At the r²SCAN level, MgZn3Se3Te (space group Amm2, #38) (+1.5% biaxial strain in the (001) plane) shows a longest Mg bond length in the first coordination shell of 2.610 Å and an ε_⊥ (normal to the (001) plane) of -1.831 %. At the GGA-PBEsol level, Sr2TiSnO6 (space group I4/m) shows a ΔH_f of -2.8 eV per atom. According to r2SCAN+D3(BJ), HgSbP (space group Cm) has a ΔH_f of 0.1 eV per atom. According to rVV10, Sn2WMoSe8 (space group P3m1, #156) (on the lattice of Sn2WMoS8) (remark: without LO-TO splitting) has a highest Γ-point phonon frequency of 321 cm-1.